RP-phase Sr$_2$TiO$_4$, (001) film at +3% biaxial strain, space group Fmm2, the ideal Ruddlesden-Popper cell's axes a ≤ b by PBEsol on r²SCAN+rVV10 geometries (remark: not checked against measurements; functionals give different space groups) → average Born effective charge of O along the a axis -2.76 e, ⟨Z*$_{bb}$⟩ of O -2.76 e, mean Born effective charge Z*$_{cc}$ of O -2.69 e